- Rb2KRhCl6 (P-3m1): DFT-PBEsol C33 22.10 GPa, C44 4.45 GPa, VRH Poisson's ratio 0.222, longitudinal acoustic velocity (polycrystalline average) 2.554 km/s, v_t (polycrystal) 1.527 km/s, Θ_D (elastic) 158.5 K
- Ti2TaAlC2 (P-3m1): HSEsol C33 364.9 GPa, C44 160.4 GPa, VRH Poisson's ratio 0.189
- Zr3Ti3CoSe2 (P-62m): DFT-HSE06 C33 252.9 GPa, C44 107.5 GPa, VRH Poisson's ratio 0.247, longitudinal acoustic velocity (polycrystalline average) 6.166 km/s, v_t (polycrystal) 3.574 km/s, Θ_D (elastic) 458.8 K
- AgBO2 (I-42d): DFT-PBEsol C33 269.6 GPa, C44 94.18 GPa, VRH Poisson's ratio 0.323, longitudinal acoustic velocity (polycrystalline average) 6.831 km/s, v_t (polycrystal) 3.493 km/s, Θ_D (elastic) 557.4 K
- MgZr6Sn (P-6m2): DFT-PBEsol C33 183.1 GPa, C44 40.85 GPa, VRH Poisson's ratio 0.303, longitudinal acoustic velocity (polycrystalline average) 4.885 km/s, v_t (polycrystal) 2.599 km/s, Θ_D (elastic) 310.5 K
- SrPtAl2Si (I4mm): DFT-PBEsol C33 162.1 GPa, C44 53.40 GPa, VRH Poisson's ratio 0.276, longitudinal acoustic velocity (polycrystalline average) 5.020 km/s, v_t (polycrystal) 2.792 km/s, Θ_D (elastic) 345.1 K
- Ta4Cu3 (P6/mmm): DFT-HSE06 C33 376.6 GPa, C44 67.66 GPa, VRH Poisson's ratio 0.301, longitudinal acoustic velocity (polycrystalline average) 4.667 km/s, v_t (polycrystal) 2.490 km/s, Θ_D (elastic) 333.4 K
- Mg2Zr2Ti (I4/mmm): DFT-PBEsol C33 98.88 GPa, C44 50.92 GPa, VRH Poisson's ratio 0.269, longitudinal acoustic velocity (polycrystalline average) 5.168 km/s, v_t (polycrystal) 2.906 km/s, Θ_D (elastic) 348.2 K